Calculated properties

hydroxylated monoclinic ZrO2 (001) facet with 7.5 μ-OH groups per nm², surface Zr atom (bonded to 6 O, and to O of the adsorbate; 1.1 Å below the adsorbate-free surface's top heavy atom) beside the adsorbed product of the step O-H* + MoO2Cl2 → O-MoO2Cl* + HCl, adsorption density 0.93 nm⁻²
functional: PBEsol ΔSCF on r2SCAN+rVV10 geometries
remark: its lab check passed, but had no case like this; its calibration, in a metal, may not carry over; the product may have lower forms; less sure for a transition metal in a compound
Zr 3d5/2 XPS binding energy referred to the vacuum level of the surface before adsorption and calibrated to a single measured peak: 186.14 eV

clean MgO(100), Zr atom (bonded to 4 N, and to O of the surface) of intact adsorbed Zr(NEtMe)4, adsorption density 0.71 nm⁻²
functional: PBEsol ΔSCF on r2SCAN+rVV10 geometries
remark: its lab check passed, but had no case like this; its calibration, in a metal, may not carry over; less sure for a transition metal in a compound
Zr 3d5/2 XPS binding energy referred to the vacuum level of the surface before adsorption and calibrated to a single measured peak: 184.85 eV

α-cristobalite SiO2(101) surface with 4.9 single silanol groups per nm², Zr atom (in Cl2H2NZr; bonded to N and 2 Cl, and to 2 O of the surface) of the adsorbed product of the step O-ZrCl3* + NH3 → O-ZrCl2(NH2)* + HCl (earlier: ZrCl4 binds at O-H and loses Cl as HCl), adsorption density 0.61 nm⁻²
functional: PBEsol ΔSCF on r2SCAN+rVV10 geometries
remark: its lab check passed, but had no case like this; its calibration, in a metal, may not carry over; the product may have lower forms; less sure for a transition metal in a compound
Zr 3d5/2 XPS binding energy referred to the vacuum level of the surface before adsorption and calibrated to a single measured peak: 187.81 eV

gaseous zirconium tetrabromide (ZrBr4), Zr atom (bonded to 4 Br), isolated, in vacuum
functional: HSE06 ΔSCF on r2SCAN+rVV10 geometries
remark: its lab check passed, but lacked some of these elements; its calibration, in a metal, may not carry over; less sure for a transition metal in a compound
Zr 3d5/2 photoelectron peak position on a vacuum-referenced binding-energy scale calibrated with one experimental line: 188.78 eV

gaseous zirconium tetrachloride (ZrCl4), Zr atom (bonded to 4 Cl), isolated, in vacuum
functional: r2SCAN ΔSCF on r2SCAN+rVV10 geometries
remark: its lab check passed, but lacked some of these elements; its calibration, in a metal, may not carry over; less sure for a transition metal in a compound
Zr 3d5/2 photoelectron peak position on a vacuum-referenced binding-energy scale calibrated with one experimental line: 189.35 eV

amorphous Al2O3 with 7.2 OH per nm², Zr atom (bonded to 4 Cl, and to 3 O of the surface) of intact adsorbed ZrCl4, coverage 0.90 per nm²
functional: HSE06 ΔSCF on r2SCAN+rVV10 geometries
remark: its lab check passed, but had no case like this; one small patch, and a learned potential made the glass; the surface is metastable, as it has a lower form; its calibration, in a metal, may not carry over; a bond of the surface opens; less sure for a transition metal in a compound
Zr 3d5/2 XPS binding energy referred to the vacuum level of the surface before adsorption and calibrated to a single measured peak: 187.49 eV

adsorbate-free Si(100) with buckled Si-Si dimers in a p(2×2) arrangement, Zr atom (bonded to 4 N, and to 2 Si of the surface) of intact adsorbed Zr(NMe2)4, adsorption density 0.85 nm⁻²
functional: HSE06 ΔSCF on r2SCAN+rVV10 geometries
remark: its lab check passed, but had no case like this; its calibration, in a metal, may not carry over; less sure, as electrons probably drifted into a level that the hole pulls down; less sure for a transition metal in a compound
Zr 3d5/2 XPS binding energy referred to the vacuum level of the surface before adsorption and calibrated to a single measured peak: 185.71 eV

hydroxylated monoclinic HfO2(-111), with 2.3 terminal OH and 2.3 bridging OH per nm², Zr atom (in Cl3Zr; bonded to 3 Cl, and to 3 O of the surface) of reacted ZrCl4 (split into Cl3Zr (on Hf and O) and Cl (on Hf)), coverage 0.76 per nm²
functional: PBEsol ΔSCF on r2SCAN+rVV10 geometries
remark: its lab check passed, but had no case like this; its calibration, in a metal, may not carry over; other products may be lower; less sure for a transition metal in a compound
Zr 3d5/2 XPS binding energy referred to the vacuum level of the surface before adsorption and calibrated to a single measured peak: 186.79 eV